At the transition-state theory on ωB97M-V//r2SCAN+rVV10 level, the reaction O-H* + Ru(cymene)(chd) → O-Ru(chd)(cymene·H)* (Ru(cymene)(chd) = (1,3-cyclohexadiene)(p-cymene)ruthenium) on a-SiO2 slab with 4.1 surface OH per nm² (1.45 nm² cell, gas at 10 Pa) (remark: r2SCAN+rVV10 missed its lab check on sticking probabilities; a lower path may exist; one patch of a glass that a learned potential made; the adsorbed and transition states count from slightly different forms of the surface; the product can fall back, so it assumes a further step that takes 1 s; the reference surface relaxed to a lower form; the slab has a lower form; with estimated vibrations) shows a log10 of net reaction events per site per second at 150 °C, disregarding competing reactions of -9.0, a log10 of net reaction events per site per second at 250 °C, disregarding competing reactions of -8.7, a log10 of net reaction events per site per second at 350 °C, disregarding competing reactions of -9.9 and a log10 of net reaction events per site per second at 450 °C, disregarding competing reactions of -10.7.
According to transition-state theory on optB88-vdW//r2SCAN+rVV10, the reaction O-H* + MoO2Cl2 → O-MoOCl2(OH)* on TiN(111) + 1 ML O (next-layer N sites) + 1/3 ML H (on O) (0.93 nm² cell, gas at 10 Pa) (remark: r2SCAN+rVV10 missed its lab check on sticking probabilities; crowded by its periodic images; the adsorbed molecule is an ion; the product can fall back, so it assumes a further step that takes 1 s) has a log10 of net reaction events per site per second at 150 °C, disregarding competing reactions of 0.4, a log10 of net reaction events per site per second at 250 °C, disregarding competing reactions of -1.9, a log10 of net reaction events per site per second at 350 °C, disregarding competing reactions of -3.8 and a log10 of net reaction events per site per second at 450 °C, disregarding competing reactions of -5.1.
At the transition-state theory on optB88-vdW//r2SCAN+rVV10 level, the reaction O-[C3H9Si]* + Ru(EtCp)2 → O-Ru(EtCp)* + [C3H9Si]EtCp (Ru(EtCp)2 = bis(ethylcyclopentadienyl)ruthenium) at a full inhibitor layer of (dimethylamino)trimethylsilane (bound by SiMe3(NMe2) + H* → SiC3H9* + C2H7N; 3.0 per nm²) on hydroxylated monoclinic ZrO2(-111) with 4.5 bridging OH nm⁻² (1.33 nm² cell, gas at 10 Pa) (remark: not checked against measurements; from a constrained structure, not a true saddle; the final products' energy is unknown; with estimated vibrations) shows a log10 of net reaction events per site per second at 150 °C, disregarding competing reactions of -66.6, a log10 of net reaction events per site per second at 250 °C, disregarding competing reactions of -54.2 and a log10 of net reaction events per site per second at 350 °C, disregarding competing reactions of -45.8.
At the transition-state theory on optB88-vdW//r2SCAN+rVV10 level, the reaction RuO3(OH)* + H2 → (RuO3(OH)·H2)* (with its H-H bond parted) on AlN(0001), with NH2 on three in four of the top Al atoms and NH3 on the rest, carrying the product of N-H* + RuO4 → N-RuO3(OH)* (1.00 nm² cell, gas at 10 Pa) (remark: not checked against measurements; a higher saddle may lie on the way; a structure isn't fully relaxed; the polar slab has an unscreened field; the reference surface relaxed to a lower form; the surface rearranged as it relaxed) shows a log10 of net reaction events per site per second at 150 °C, disregarding competing reactions of -4.3, a log10 of net reaction events per site per second at 250 °C, disregarding competing reactions of -3.0, a log10 of net reaction events per site per second at 350 °C, disregarding competing reactions of -2.1 and a log10 of net reaction events per site per second at 450 °C, disregarding competing reactions of -1.5.
According to transition-state theory on optB88-vdW//r2SCAN+rVV10, the reaction Mo(PhEt)2 → C16H19Mo* + H* (by C-H scission; Mo(PhEt)2 = bis(ethylbenzene)molybdenum) at a full inhibitor layer of acetic acid (bound by AcOH → C2H3O2* + ½ H2; 7.4 per nm²), less one molecule per cell, on clean (110) facet of W (1.48 nm² cell, gas at 10 Pa) (remark: not checked against measurements; an unconfirmed saddle; assumes that the H is carried off; with estimated vibrations) has a log10 of net reaction events per site per second at 150 °C, disregarding competing reactions of -17.1, a log10 of net reaction events per site per second at 250 °C, disregarding competing reactions of -14.4 and a log10 of net reaction events per site per second at 350 °C, disregarding competing reactions of -12.6.
According to transition-state theory on r2SCAN+rVV10, the reaction SiMe2(NMe2)2 → C6H17N2Si* + H* (by C-H scission; SiMe2(NMe2)2 = bis(dimethylamino)dimethylsilane) on bare Pt(111) (1.07 nm² cell, gas at 10 Pa) (remark: this method missed its lab check on sticking probabilities; assumes that the H is carried off; its electronic state is in doubt) has a log10 of net reaction events per site per second at 150 °C, disregarding competing reactions of 4.3, a log10 of net reaction events per site per second at 250 °C, disregarding competing reactions of 4.3, a log10 of net reaction events per site per second at 350 °C, disregarding competing reactions of 4.2 and a log10 of net reaction events per site per second at 450 °C, disregarding competing reactions of 4.2.
At the transition-state theory on ωB97M-V//r2SCAN+rVV10 level, the reaction SiH2Cl2 → SiH2Cl* + Cl* (opening one of the surface's Si-Ge bonds) on Si0.5Ge0.5(100)-(2×1), with one Cl on each dimer atom (1.22 nm² cell, gas at 10 Pa) (remark: r2SCAN+rVV10 missed its lab check on sticking probabilities; a lower path may exist; one random arrangement of the alloy; the product can fall back, so it assumes a further step that takes 1 s; with estimated vibrations) shows a log10 of net reaction events per site per second at 150 °C, disregarding competing reactions of -26.8, a log10 of net reaction events per site per second at 250 °C, disregarding competing reactions of -24.2, a log10 of net reaction events per site per second at 350 °C, disregarding competing reactions of -22.4 and a log10 of net reaction events per site per second at 450 °C, disregarding competing reactions of -21.1.
According to transition-state theory on ωB97M-V//r2SCAN+rVV10, the reaction C4H12NOSi* + H* → C4H13NOSi at a full inhibitor layer of bis(dimethylamino)dimethylsilane (bound by SiMe2(NMe2)2 + H* → SiC4H12N* + C2H7N; 1.8 per nm²) on a-Al2O3 slab with 7.2 surface OH per nm² (1.11 nm² cell) (remark: r2SCAN+rVV10 missed its lab check on layers' densities and losses; one patch of a glass that a learned potential made; the slab has a lower form) has a log10 of net reaction events per site per second at 150 °C, disregarding competing reactions of -0.5, a log10 of net reaction events per site per second at 250 °C, disregarding competing reactions of 3.3, a log10 of net reaction events per site per second at 350 °C, disregarding competing reactions of 5.9 and a log10 of net reaction events per site per second at 450 °C, disregarding competing reactions of 7.7.
At the transition-state theory on optB88-vdW//r2SCAN+rVV10 level, the reaction HfCp2Cl2 → Hf(C5H5)2Cl* + Cl* (HfCp2Cl2 = dichlorobis(cyclopentadienyl)hafnium) on clean (0001) facet of Ru (1.01 nm² cell, gas at 10 Pa) (remark: r2SCAN+rVV10 missed its lab check on sticking probabilities; a higher saddle may lie on the way; other bonds change too) shows a log10 of net reaction events per site per second at 150 °C, disregarding competing reactions of 4.1, a log10 of net reaction events per site per second at 250 °C, disregarding competing reactions of 3.9, a log10 of net reaction events per site per second at 350 °C, disregarding competing reactions of 2.0 and a log10 of net reaction events per site per second at 450 °C, disregarding competing reactions of -0.2.
According to transition-state theory on optB88-vdW//r2SCAN+rVV10, the reaction Hf(NMe2)4 → C8H23HfN4* + H* (by C-H scission; Hf(NMe2)4 = tetrakis(dimethylamido)hafnium) at a full inhibitor layer of 1,2,4-triazole (bound by triazole → C2H2N3* + ½ H2; 5.4 per nm²), less one molecule per cell, on bare Cu(111) (1.48 nm² cell, gas at 10 Pa) (remark: not checked against measurements; assumes that the H is carried off; the inhibitors move aside, over an unknown barrier; with estimated vibrations) has a log10 of net reaction events per site per second at 150 °C, disregarding competing reactions of 4.1, a log10 of net reaction events per site per second at 250 °C, disregarding competing reactions of 3.9 and a log10 of net reaction events per site per second at 350 °C, disregarding competing reactions of 2.8.
According to transition-state theory on ωB97M-V//r2SCAN+rVV10, the reaction N-H* + Hf(MeCp)2Me2 → N-Hf(MeCp)2Me* + CH4 (Hf(MeCp)2Me2 = dimethylbis(methylcyclopentadienyl)hafnium) at a full inhibitor layer of acetic acid (bound by AcOH + NH2* → C2H3O2* + NH3; 4.3 per nm²) on a-Si3N4 with 4.3 NH2/nm² and 4.3 NH/nm² (1.16 nm² cell, gas at 10 Pa) (remark: not checked against measurements; a spectator ligand has slipped on or left its metal; its edge-sharing tetrahedra may be unusually reactive; one patch of a glass that a learned potential made; the slab has a lower form; with estimated vibrations) has a log10 of net reaction events per site per second at 150 °C, disregarding competing reactions of -22.0, a log10 of net reaction events per site per second at 250 °C, disregarding competing reactions of -18.4 and a log10 of net reaction events per site per second at 350 °C, disregarding competing reactions of -16.0.
At the transition-state theory on optB88-vdW//r2SCAN+rVV10 level, the reaction Ru(C6H6)(chd) → Ru(C6H6)* + chd (Ru(C6H6)(chd) = (benzene)(1,3-cyclohexadiene)ruthenium) on a-Ta2O5 slab with 4.7 surface OH per nm² (1.27 nm² cell, gas at 10 Pa) (remark: r2SCAN+rVV10 missed its lab check on sticking probabilities; a lower path may exist; one patch of a glass that a learned potential made; the saddle may be that of another motion; the slab has a lower form; with estimated vibrations) shows a log10 of net reaction events per site per second at 150 °C, disregarding competing reactions of -13.2, a log10 of net reaction events per site per second at 250 °C, disregarding competing reactions of -10.0, a log10 of net reaction events per site per second at 350 °C, disregarding competing reactions of -8.7 and a log10 of net reaction events per site per second at 450 °C, disregarding competing reactions of -7.7.
According to transition-state theory on HSE06-D3(BJ)//r2SCAN+rVV10, the reaction Ta(NMe2)5 → Ta(NMe2)4* + NMe2* (with one of the surface's OH pulled off it and onto the Ta, so that the unit has no bond to the surface; Ta(NMe2)5 = pentakis(dimethylamido)tantalum) on amorphous HfO2 with 6.7 OH per nm² (1.19 nm² cell, gas at 10 Pa) (remark: r2SCAN+rVV10 missed its lab check on sticking probabilities; a lower, reacted state exists; a product has no bond to the surface, and might desorb; crowded by its periodic images; one patch of a glass that a learned potential made; the product can fall back, so it assumes a further step that takes 1 s; with estimated vibrations) has a log10 of net reaction events per site per second at 150 °C, disregarding competing reactions of -2.2, a log10 of net reaction events per site per second at 250 °C, disregarding competing reactions of -4.6, a log10 of net reaction events per site per second at 350 °C, disregarding competing reactions of -6.5 and a log10 of net reaction events per site per second at 450 °C, disregarding competing reactions of -7.8.
At the transition-state theory on optB88-vdW//r2SCAN+rVV10 level, the reaction SiMe3(NMe2) → SiMe3* + NMe2* (with further changes of bonds; SiMe3(NMe2) = (dimethylamino)trimethylsilane) on pristine C54-TiSi2(001) (1.57 nm² cell, gas at 10 Pa) (remark: r2SCAN+rVV10 missed its lab check on sticking probabilities; includes a rearrangement of the surface; other bonds change too; the product can fall back, so it assumes a further step that takes 1 s; the slab has a lower form) shows a log10 of net reaction events per site per second at 150 °C, disregarding competing reactions of -2.2, a log10 of net reaction events per site per second at 250 °C, disregarding competing reactions of -2.6, a log10 of net reaction events per site per second at 350 °C, disregarding competing reactions of -4.2 and a log10 of net reaction events per site per second at 450 °C, disregarding competing reactions of -5.6.
According to transition-state theory on HSE06-D3(BJ)//r2SCAN+rVV10, the reaction O-H* + Ti(NMe2)4 → O-Ti(NMe2)3* + HNMe2 (Ti(NMe2)4 = tetrakis(dimethylamido)titanium) at a full inhibitor layer of (dimethylamino)trimethylsilane (bound by SiMe3(NMe2) + H* → SiC3H9* + C2H7N; 3.4 per nm²), less one molecule per cell, on a-TiO2 slab with 4.1 surface OH per nm² (1.46 nm² cell, gas at 10 Pa) (remark: not checked against measurements; one patch of a glass that a learned potential made; with estimated vibrations) has a log10 of net reaction events per site per second at 150 °C, disregarding competing reactions of 4.2, a log10 of net reaction events per site per second at 250 °C, disregarding competing reactions of 3.8 and a log10 of net reaction events per site per second at 350 °C, disregarding competing reactions of 2.7.
At the transition-state theory on rev-vdW-DF2//r2SCAN+rVV10 level, the reaction Mo(cht)(CO)3 → Mo(cht)(CO)2* + CO* (Mo(cht)(CO)3 = tricarbonyl(cycloheptatriene)molybdenum) at a full inhibitor layer of (dimethylamino)trimethylsilane (bound by SiMe3(NMe2) → SiC5H14N* + ½ H2; 2.0 per nm²), less one molecule per cell, on clean (110) facet of Mo (1.54 nm² cell, gas at 10 Pa) (remark: not checked against measurements; from a constrained structure, not a true saddle; the product can fall back, so it assumes a further step that takes 1 s; with estimated vibrations) shows a log10 of net reaction events per site per second at 150 °C, disregarding competing reactions of 1.4, a log10 of net reaction events per site per second at 250 °C, disregarding competing reactions of 1.2 and a log10 of net reaction events per site per second at 350 °C, disregarding competing reactions of 1.1.
According to transition-state theory on rev-vdW-DF2//r2SCAN+rVV10, the reaction O-H* + HfCl4 → O-HfCl3* + HCl at a full inhibitor layer of aniline (bound by aniline + OH* → C6H6N* + H2O; 4.3 per nm²), less one molecule per cell, on a-InGaZnO4 slab with 6.9 surface OH per nm² (1.16 nm² cell, gas at 10 Pa) (remark: not checked against measurements; from a constrained structure, not a true saddle; one patch of a glass that a learned potential made; the slab has a lower form; with estimated vibrations) has a log10 of net reaction events per site per second at 150 °C, disregarding competing reactions of -0.1, a log10 of net reaction events per site per second at 250 °C, disregarding competing reactions of -0.5 and a log10 of net reaction events per site per second at 350 °C, disregarding competing reactions of -0.7.